Simulation summary

Crystal; Symmetry; Case; Theory; Remark; Result
C8 Nb1 Si7; P3m1, #156; +3% equibiaxial strain in (0001), other strain components zero; PBEsol; -; "strain energy 32.17 meV per atom; average in-plane normal stress (+ tensile, − compressive) 14.98 GPa"
Al1 B1 N1 P1; P3m1, #156; -3% equibiaxial strain in (0001), other strain components zero; PET-OMat-S (machine-learned potential); -; "strain energy 28.66 meV per atom; average in-plane normal stress (+ tensile, − compressive) -14.01 GPa"
Co2 Ni1 Ru2 Si10; R3m, #160; +1.5% axial strain in the [0001] direction; SevenNet-0 (machine-learned potential); -; "strain energy 0.816 meV per atom; uniaxial tensile stress (negative in compression) 1.287 GPa"
ordered GaP0.8As0.2; R3m, #160; shear strain of +1.5% between the [0001] and [1-100] directions; GFN1-xTB (tight binding); -; "strain energy 0.525 meV per atom; σ_shear 0.491 GPa"
WMoO6; P4/n; -2.25% uniaxial strain along [100], other dimensions held; PET-OMat-S (machine-learned potential); -; "strain energy 3.385 meV per atom; uniaxial tensile stress (negative in compression) -3.478 GPa"
Bi1 Br8 Nb1; C2/m, #12; +1.5% equibiaxial strain in (001), other strain components zero; LDA; -; "strain energy 2.639 meV per atom; average in-plane normal stress (+ tensile, − compressive) 0.948 GPa"
ordered GeZr0.5Ti0.5O3; R3m, #160; +1.2% axial strain in the [0001] direction; optB88-vdW; -; "strain energy 0.669 meV per atom; uniaxial tensile stress (negative in compression) 1.331 GPa"
P-gold(I) bromide; -; -4.5% axial strain in the [100] direction; r2SCAN+D4; -; "strain energy 2.811 meV per atom; uniaxial tensile stress (negative in compression) -0.731 GPa"
Ga2 Hg2 Mn1; Fmmm, #69; (001) plane strained biaxially by -3.6%; MACE-MPA-0 (machine-learned potential); not the ground state; "strain energy 22.74 meV per atom; average in-plane normal stress (+ tensile, − compressive) -5.107 GPa"
MoGeSi; I4mm; +1.2% biaxial strain in the (110) plane; MACE-MPA-0 (machine-learned potential); -; "strain energy 5.750 meV per atom; average in-plane normal stress (+ tensile, − compressive) 5.129 GPa"
ordered In0.25Ga0.375Al0.375N; Cm, #8; +1.5% [001] uniaxial strain, lateral dimensions fixed; PBE; -; "strain energy 2.427 meV per atom; uniaxial tensile stress (negative in compression) 4.355 GPa"
ordered Ta0.5Nb0.5P; Imm2, #44; +4.5% axial strain in the [010] direction; WC; -; "strain energy 23.31 meV per atom; uniaxial tensile stress (negative in compression) 10.67 GPa"
In2TeSe; -; sheet, +1% uniaxial strain in its plane, at right angles to a shortest lattice vector; SevenNet-l3i5 (machine-learned potential); -; "strain energy 0.394 meV per atom; in-plane uniaxial stress (+ tensile, − compressive) 0.329 N/m"
LiCAF (LiCaAlF6); P-31c, #163; (0001) plane strained biaxially by +1.5%; PET-OMat-S (machine-learned potential); -; "strain energy 1.717 meV per atom; average in-plane normal stress (+ tensile, − compressive) 1.498 GPa"
Ag3 Sb1; P-6m2, #187; (0001) plane strained biaxially by +2%; vdW-DF2; -; "strain energy 2.955 meV per atom; average in-plane normal stress (+ tensile, − compressive) 0.972 GPa"
ordered Ga0.5Al0.5As0.5Sb0.5; P3m1, #156; shear strain of +5.4% between the [1-100] and [0001] directions; optB88-vdW; -; "strain energy 6.356 meV per atom; σ_shear 1.375 GPa"